rhombohedral MoAl₅ (space group R3̄c), gallium incorporated on the aluminum sublattice (next to 9 Al and 3 Mo), 1 in 40 by OFR2 (remark: doubtful: it includes the strain energy of another functional's geometry) → ΔE_sub 0.34 eV
hexagonal MgLaAg₂ (space group P6₃/mmc), gold incorporated on the silver sublattice, 1 in 16 by r2SCAN+rVV10 (remark: doubtful: it includes the strain energy of another functional's geometry) → ΔE_sub -1.10 eV
orthorhombic BaAu₂GaSi (space group Cmme), silver incorporated on the gold sublattice (4-fold site), 1 in 12 by PET-OMat-S (machine-learned potential) → ΔE_sub 0.48 eV
orthorhombic Pb₄SnS₃Se₂ (space group Imm2), silver incorporated on the lead sublattice (site 4 of 4), 1 in 12 by r2SCAN+SOC (remark: doubtful: it includes the strain energy of another functional's geometry) → ΔE_sub 1.13 eV
HfVGa (space group I4/mmm), Mn substituting for V, 1 in 10 by PET-OMat-S (machine-learned potential) → ΔE_sub 0.09 eV
monoclinic YSc₄GaN₆ (space group P2/m), carbon incorporated on the nitrogen sublattice (site 4 of 4), 1 in 12 by SevenNet-l3i5+D3(BJ) (machine-learned potential) → ΔE_sub 3.46 eV
La2CuO4 (space group Cmce), Ga substituting for Cu, 1 in 4 by hybrid DFT (HSE06) → ΔE_sub -2.99 eV
monoclinic HgZn₂Se₃ (space group Cc), sulfur incorporated on the selenium sublattice (site 2 of 3), 1 in 18 by r2SCAN+SOC (remark: doubtful: it includes the strain energy of another functional's geometry) → ΔE_sub -0.14 eV
trigonal Ta₂WN₃ (space group P31m), molybdenum incorporated on the tantalum sublattice, 1 in 12 by DFT (PBEsol) (remark: doubtful: the cells may differ in a second way, such as a distortion that only some of them made, so their differences needn't come from the stated change) → ΔE_sub 1.98 eV
body-centered cubic vanadium, substitutional lead, 1 in 54 by DFT (r2SCAN) (remark: doubtful) → ΔE_sub 0.00 eV
tetragonal TaCo₄Al₃ (space group I4/mmm), zinc incorporated on the aluminum sublattice (site 2 of 2), 1 in 12 by hybrid DFT (HSE06) (remark: doubtful: it includes the strain energy of another functional's geometry) → ΔE_sub 1.48 eV
cubic TiRh₃ (space group Pm3̄m), ruthenium incorporated on the titanium sublattice, 1 in 8 by optB86b-vdW (remark: doubtful: it includes the strain energy of another functional's geometry) → ΔE_sub 2.46 eV
hexagonal Mg₂Pd₃Sn₃ (space group P6₃/mcm), lithium incorporated on the magnesium sublattice, 1 in 8 by r2SCAN+SOC (remark: doubtful: it includes the strain energy of another functional's geometry) → ΔE_sub -0.24 eV
HgZn5Se6 (space group P1), Al substituting for Zn (site 1 of 5), 1 in 20 by DFT (PBEsol) → ΔE_sub 0.63 eV
Nb2C (space group P-3m1), Si substituting for C, 1 in 9 by DFT (r2SCAN) → ΔE_sub 3.24 eV
tetragonal Li₂VF₆ (space group P4₂/mnm), lead incorporated on the lithium sublattice, 1 in 8 by DFT (PBEsol) → ΔE_sub 2.80 eV